r2SCAN+rVV10 run on 2D SnSe (monolayer, SnS prototype), at -4% biaxial strain, relaxed from a polar start (remark: not checked against measurements) finished: in-plane 2D stress along armchair (negative if compressive) = -1.37 N/m, 2D stress σ along the zigzag direction (σ > 0 for tension) = -2.29 N/m
DFT-PBEsol run on an SnS-type monolayer of SnS, at +4% strain along the zigzag axis with the other axis held, relaxed from a polar start (remark: not checked against measurements; the polar form is unstable; another form is lower than the polar one) finished: in-plane 2D stress along armchair (negative if compressive) = 0.71 N/m, 2D stress σ along the zigzag direction (σ > 0 for tension) = 1.70 N/m